Task: estimate the r2SCAN-D4//PBE0-D3(BJ) result for gaseous VI2.
Answer: energy of the broken-symmetry doublet relative to the quartet 83.1 kJ/mol

Task: estimate the PBE0-D3(BJ) result for gaseous Ti(OH) (remark: a ground state's spin is unsure).
Answer: energy of the broken-symmetry doublet relative to the quartet 31.0 kJ/mol